DFT results

In the lab, Fe1 O4 Sb1 (rutile, P42/mnm) shows a density of 6 g/cm³ (powder).
Q: What does r2SCAN+U give for tetragonal Fe1 O4 Sb1 (P-42_1m)?
A: The crystal density is 6.03 g/cm^3 and the signed distance to the hull of all other phases (positive above) is -81 meV per atom.

Q: What does r2SCAN+rVV10 give for monoclinic Co1 Rh1 Te6 Zr1 (C2/m)?
A: The crystal density is 7.26 g/cm^3, the signed distance to the hull of all other phases (positive above) is 44 meV per atom, the cohesive energy per atom is 4.07 eV atom⁻¹ and the Fermi-level density of states is 0.39 per eV per atom.

In the lab, NbS4 (amorphous) shows a density of 3.38 g/cm³ (mechanochemically prepared powder, gas pycnometry).
Task: estimate the r2SCAN+rVV10 result for NbS4 (P-1).
Answer: crystal density 3.41 g/cm^3 and cohesive energy per atom 4.57 eV atom⁻¹

Q: What does r2SCAN+rVV10 give for La3As4 (C2/m)?
A: The crystal density is 5.98 g/cm^3, the signed distance to the hull of all other phases (positive above) is 43 meV per atom, the cohesive energy per atom is 5.10 eV atom⁻¹ and the Fermi-level density of states is 0.02 per eV per atom.

Q: What does SCAN give for tetragonal Mn1 O4 Ti1 (I4_1md)?
A: The crystal density is 4.74 g/cm^3.

Q: What does r²SCAN give for FePtSi2 (Pmn21)?
A: The crystal density is 9.39 g/cm^3, the signed distance to the hull of all other phases (positive above) is 46 meV per atom, the cohesive energy per atom is 5.36 eV atom⁻¹ and the Fermi-level density of states is 0.25 per eV per atom.

Q: What does r²SCAN give for monoclinic Ge1 V8 W1 (C2/m)?
A: The crystal density is 8.10 g/cm^3, the cohesive energy per atom is 5.05 eV atom⁻¹ and the Fermi-level density of states is 1.06 per eV per atom.

Q: What does r²SCAN give for tetragonal Cu2 La1 Si2 (I4/mmm)?
A: The crystal density is 6.28 g/cm^3, the signed distance to the hull of all other phases (positive above) is -60 meV per atom, the cohesive energy per atom is 4.83 eV atom⁻¹ and the Fermi-level density of states is 0.28 per eV per atom.

Q: What does r2SCAN+rVV10 give for monoclinic Cu1 Ni3 Te8 V4 (Pm)?
A: The crystal density is 6.79 g/cm^3, the signed distance to the hull of all other phases (positive above) is 45 meV per atom, the cohesive energy per atom is 4.04 eV atom⁻¹ and the Fermi-level density of states is 0.51 per eV per atom.

Task: estimate the r2SCAN+rVV10 result for monoclinic Nb1 Ni3 Se5 (Cm).
Answer: crystal density 6.70 g/cm^3, signed distance to the hull of all other phases (positive above) 37 meV per atom, cohesive energy per atom 4.44 eV atom⁻¹ and Fermi-level density of states 0.27 per eV per atom

Task: estimate the r²SCAN result for hexagonal Mn3Sn (P6_3/mmc).
Answer: crystal density 7.13 g/cm^3, signed distance to the hull of all other phases (positive above) 17 meV per atom, cohesive energy per atom 3.28 eV atom⁻¹ and Fermi-level density of states 0.73 per eV per atom

Task: estimate the r²SCAN result for hexagonal Al3 C8 V12 (P6_3/mcm).
Answer: crystal density 5.28 g/cm^3, signed distance to the hull of all other phases (positive above) -12 meV per atom, cohesive energy per atom 6.19 eV atom⁻¹ and Fermi-level density of states 0.45 per eV per atom

Task: estimate the rev-vdW-DF2 result for cubic Pd3 S6 Sc2 (Im-3m).
Answer: crystal density 3.91 g/cm^3 and signed distance to the hull of all other phases (positive above) 78 meV per atom

Q: What does r2SCAN+rVV10 give for K2MoO3(O2) (P1) (no spin)?
A: The crystal density is 3.31 g/cm^3 and the cohesive energy per atom is 4.66 eV atom⁻¹.

Task: estimate the r²SCAN result for CdGa6GeAs8 (P-42m).
Answer: crystal density 5.34 g/cm^3, signed distance to the hull of all other phases (positive above) 19 meV per atom and cohesive energy per atom 3.17 eV atom⁻¹

Task: estimate the r2SCAN+rVV10 result for SiTeO5 (Pna21).
Answer: crystal density 4.28 g/cm^3, signed distance to the hull of all other phases (positive above) 77 meV per atom and cohesive energy per atom 4.89 eV atom⁻¹

Q: What does r²SCAN give for cubic In1 La3 O6 (Ia-3)?
A: The crystal density is 6.12 g/cm^3, the signed distance to the hull of all other phases (positive above) is 104 meV per atom and the cohesive energy per atom is 6.25 eV atom⁻¹.

Q: What does r2SCAN+rVV10 give for trigonal Co1 Hf1 S3 (P3m1)?
A: The crystal density is 5.42 g/cm^3, the signed distance to the hull of all other phases (positive above) is 25 meV per atom, the cohesive energy per atom is 5.44 eV atom⁻¹ and the Fermi-level density of states is 0.09 per eV per atom.

Task: estimate the r²SCAN result for tetragonal Co3 Mn4 Ni1 (P4/mmm).
Answer: crystal density 7.78 g/cm^3, signed distance to the hull of all other phases (positive above) 115 meV per atom, cohesive energy per atom 4.08 eV atom⁻¹ and Fermi-level density of states 0.44 per eV per atom

Q: What does GGA-PBEsol give for cubic Al8 Ga6 Ir1 Mg1 Sc16 (Fm-3m)?
A: The crystal density is 4.41 g/cm^3, the signed distance to the hull of all other phases (positive above) is 42 meV per atom and the Fermi-level density of states is 0.43 per eV per atom.

Task: estimate the r²SCAN result for orthorhombic Ca1 Hg2 O3 (Cmcm).
Answer: crystal density 8.17 g/cm^3, signed distance to the hull of all other phases (positive above) 27 meV per atom and cohesive energy per atom 3.31 eV atom⁻¹

Task: estimate the r²SCAN result for orthorhombic As3 Fe2 Ir1 Li3 (Pmmn).
Answer: crystal density 6.48 g/cm^3, signed distance to the hull of all other phases (positive above) 62 meV per atom, cohesive energy per atom 3.80 eV atom⁻¹ and Fermi-level density of states 0.19 per eV per atom

Task: estimate the r²SCAN result for monoclinic Au1 Ge1 Sn5 (Cm).
Answer: crystal density 7.43 g/cm^3, signed distance to the hull of all other phases (positive above) 178 meV per atom, cohesive energy per atom 3.23 eV atom⁻¹ and Fermi-level density of states 0.40 per eV per atom

Task: estimate the r²SCAN result for V4Si (C2/c).
Answer: crystal density 5.98 g/cm^3, signed distance to the hull of all other phases (positive above) 0 meV per atom, cohesive energy per atom 5.09 eV atom⁻¹ and Fermi-level density of states 1.26 per eV per atom

Task: estimate the r2SCAN+rVV10 result for triclinic C1 Cu1 Nb1 O5 (P-1) (spin-restricted).
Answer: crystal density 3.70 g/cm^3 and cohesive energy per atom 5.92 eV atom⁻¹

Q: What does r2SCAN+rVV10 give for monoclinic Cu2 O5 Sn1 (C2/c)?
A: The crystal density is 6.60 g/cm^3, the signed distance to the hull of all other phases (positive above) is 92 meV per atom and the cohesive energy per atom is 4.31 eV atom⁻¹.

Task: estimate the r2SCAN+rVV10 result for rhombohedral Al3 O6 Rh1 (R-3).
Answer: crystal density 4.99 g/cm^3 and cohesive energy per atom 6.02 eV atom⁻¹

Task: estimate the r2SCAN+U result for triclinic As2 O6 V1 (P1).
Answer: crystal density 5.38 g/cm^3 and signed distance to the hull of all other phases (positive above) 109 meV per atom

Task: estimate the r2SCAN+rVV10 result for orthorhombic Ag3 As5 Ru2 (Cmc2_1).
Answer: crystal density 8.50 g/cm^3, signed distance to the hull of all other phases (positive above) 129 meV per atom, cohesive energy per atom 3.97 eV atom⁻¹ and Fermi-level density of states 0.31 per eV per atom

Task: estimate the GGA-PBEsol result for YCoGe (Pnma).
Answer: crystal density 7.26 g/cm^3, signed distance to the hull of all other phases (positive above) -22 meV per atom and Fermi-level density of states 0.66 per eV per atom

Task: estimate the r²SCAN result for hexagonal B1 Co1 Ta1 (P-62m).
Answer: crystal density 12.76 g/cm^3, signed distance to the hull of all other phases (positive above) -24 meV per atom, cohesive energy per atom 6.91 eV atom⁻¹ and Fermi-level density of states 0.36 per eV per atom

Experimentally, LaB3O6 (C2/c) has a density of 4.219 g/cm³ (single crystal, calculated from X-ray cell).
Task: estimate the r²SCAN result for alpha-LaB3O6 (spin-restricted).
Answer: crystal density 4.21 g/cm^3 and cohesive energy per atom 6.90 eV atom⁻¹